bare monoclinic-phase HfO<sub>2</sub> (-111) substrate, surface Hf atom (bonded to 6 O, and to N of the adsorbate; 1.0 Å below the adsorbate-free surface's top heavy atom; one of 2 alike) beside intact adsorbed SiH(NMe2)3, coverage 0.76 per nm²
functional: r2SCAN+rVV10
shortest Hf–O bond length: 2.08 Å
longest Hf-O bond distance: 2.25 Å
length of the Hf-N bond to the adsorbed species: 2.42 Å